First-principles data

| formula | space group | case | functional | remark | result |
|---|---|---|---|---|---|
| single water molecule incorporated molecularly or as two hydroxyl groups in amorphous indium gallium zinc oxide (In:Ga:Zn = 3:1:1) | - | at a site beside a void where it rests at charge 0 as two hydroxyls, with O bonded to In at 2.18 Å, In at 2.25 Å, In at 2.27 Å, and O bonded to In at 2.20 Å, In at 2.21 Å | HSE06 (relaxed in HSE06) | a learned potential made the glass; not checked against measurements, and a related check on crystals missed; one site in one model | E(2 OH) − E(intact molecule) -0.33 eV |
| H-terminated Ge(100)-(2×1) (one H per dimer atom) | - | etch step (*Ge)GeF3 + HF(g) → *GeH + GeF4(g) (HF breaking the last Ge-Ge back bond; once the site has reacted with 2 HF), A_cell = 1.28 nm² | HSE06-D3(BJ)//r2SCAN+rVV10 with a ωB97M-V cluster correction | r2SCAN+rVV10 missed its lab check on barriers; a lower path may exist | ΔE‡ relative to the adsorbed reactants 2.38 eV; ETS (relative to separated reactants) 2.02 eV |
| Ni3Al | Pm-3m, #221 | H trapped at a vacancy of Al, H coordinated to 5 Ni, one Ni atom shifted from its own site onto the Al sublattice, vacancy formation energy included, H referenced to H2 gas and removed Al to elemental Al | r²SCAN | not checked against measurements; run without spin, though r2SCAN would give the crystal moments; run without spin, though it lies lower with spin | solution energy without ZPE correction 3.23 eV; zero-point-corrected energy of solution ΔE_sol 3.25 eV |
| non-crystalline In-Ga oxide of metal composition In:Ga = 1:2 | - | hydroxyl's O at interstitial H (charge +1) | LAK ΔSCF on r2SCAN geometries | a learned potential made the glass; without the cell's charged background, about 0.2 eV higher per unit of positive charge; some sites include a lasting rearrangement of the glass | O 1s BE shift vs. the defect-free film's O mean (average of 8 sites) 1.17 eV; lowest O 1s core-level shift among 8 sites, relative to the mean O 1s binding energy of the defect-free film 0.72 eV; O 1s BE shift vs. the defect-free film's O mean (highest of 8 sites) 1.72 eV |
| self-trapped holes (a peroxide at charge +2) in amorphous In-Ga-Zn oxide (In:Ga:Zn = 2:1:3) | - | charge +2, as a peroxide ion, with O bonded to In at 2.20 Å, In at 2.23 Å, In at 2.41 Å, and O bonded to Zn at 2.05 Å, In at 2.11 Å | r²SCAN | a learned potential made the glass | length of the O-O bond 1.518 Å; wavenumber of the highest harmonic normal mode of the defect in a frozen host 794 cm⁻¹; mean q_Bader of that O -0.71 e |
| h-BN | - | Er on B's site | DD-RSH-CAM | 4f levels left out | (+1/0) level relative to the valence band maximum 1.28 eV; donor ionization energy (+1/0) 5.45 eV; acceptor ionization energy (0/-1) 5.87 eV; (0/-1) level's depth below the conduction band minimum 0.86 eV |
| La substituting for Hf paired with an O vacancy at the 180° domain wall on (100) in polar orthorhombic (Pca2₁) Hf0.5Zr0.5O2 | - | tetragonal distortion pattern reversed, polar layers aligned, cation layers alternating along c, charge state +1, defect pair at (0, 0, 0) and (-0.25, -0.25, -0.25) in the nonpolar parent cell, 3-fold coordinated O site, wall area 51 Å² per pair | PBEsol on r2SCAN+rVV10 geometries | not checked against measurements; the defect changes its form as the wall passes; uncorrected for its images' field, which can attract the wall | absolute energy difference between the two domains 1.414 eV |
| Ru(0001), with a quarter layer of O in hcp hollows (2×2) | - | C atom (bonded to 2 H, N and C) of intact adsorbed BuNH2, coverage 0.99 per nm² | r2SCAN ΔSCF on r2SCAN+rVV10 geometries | its lab check passed, but had no case like this | C 1s binding energy (referenced to the Fermi level, calibrated to one measured line) 285.61 eV |
| Σ99 (557)[1-10] symmetric tilt grain boundary in rock-salt TiN | - | - | r²SCAN | not checked against measurements | ideal fracture energy referenced to plain, relaxed crystal surfaces 4.18 J/m²; work of separation of the perfect crystal along the grain boundary planes 6.58 J/m² |
| HfSi2 | Cmcm | jump of one host Si atom into a neighboring Si vacancy, 3.41 Å jump with fractional vector -0.5, 0.2, 0, from the 4c Si site whose nearest neighbor is Si at 2.58 Å to the 4c Si site whose nearest neighbor is Si at 2.39 Å | PBEsol | not checked against measurements | saddle-point energy relative to the initial state 1.74 eV; reverse migration barrier 1.14 eV |
| monoclinic ZrO2 | P2_1/c, #14 | Si–F complex (Si_Zr–F_i), charge -1, atom: F with 1 Si at 1.54 Å, part of the defect | r²SCAN | - | ground-state Bader charge of F -0.87 e |
| sulfur on Al sites in the RuAl(110) / Si-terminated 3C-SiC(111) coincidence interface | - | substituting at the Al site of greatest compression, areal density one solute per 1.64 nm², 13:20 cell matching, rotation angle 16.1°, SiC in-plane strains of 0.8% and -1.3% | r²SCAN | not checked against measurements; an idealized interface, with no sites tried inside the SiC; the host has moments that may be an artifact | segregation energy from substitutional solution in the RuAl bulk (negative when the solute is bound) -0.02 eV |